First-principles data

compound & theory & density of states within about 0.2 eV of the Fermi level [states/eV per atom] & spin polarisation near the Fermi level [%] & largest spin moment on one atom [μB] & experiment \\
\hline
C38-type AlMnGe & r2SCAN & 0.344 & 40.45 & 2.432 & ordered moment = 1.7 μB (Cu2Sb type, for Mn, M(I) site) \\